| Formula | Case | Theory | Remark | Onset of the O K-edge absorption (where the cross-section reaches 0.25 Mb) [eV] | Centroid of the O K-edge absorption (over 528 to 548 eV) [eV] | Peak energy of the O K-edge absorption (1st of 5 peaks) [eV] | Peak energy of the O K-edge absorption (2nd of 5 peaks) [eV] | Peak energy of the O K-edge absorption (3rd of 5 peaks) [eV] | Peak energy of the O K-edge absorption (4th of 5 peaks) [eV] |
|---|---|---|---|---|---|---|---|---|---|
| amorphous InGaZnO4 | O atom (neighbours Zn at 1.97 Å (which has 4 O), Zn at 2.04 Å (3 O), Zn at 2.07 Å (4 O), In at 2.13 Å (5 O); 2.78 Å from the defect) at an O vacancy (charge 0; the missing O was bonded to 1 Ga and 2 Zn; nearest metals Zn at 1.6 Å, Ga at 1.7 Å, Zn at 1.8 Å, Zn at 2.7 Å and Zn at 3.3 Å), 1 eV broadening, energy scale calibrated to ZnO's measured peak | r2SCAN with a full core hole | such values missed their lab check; a learned potential made the glass | 532.11 | 538.37 | 533.4 | 534.8 | 537.1 | 543.9 |